Computed values

According to r2SCAN+rVV10, a surface Zr atom (bonded to 6 O, and to Cl of the adsorbate; 1.7 Å below the adsorbate-free surface's top heavy atom; one of 2 alike) beside intact adsorbed Si2Cl6 on hydroxylated monoclinic ZrO2(-111), with 4.5 bridging OH per nm² (coverage 0.75 per nm²) (remark: partly dissociated, with a bond stretched by over 18%; a bond of the surface opens) has a shortest bond length Zr-O of 2.00 Å, a longest bond length Zr-O of 2.30 Å and a bond length Zr-Cl (to the adsorbate) of 2.66 Å.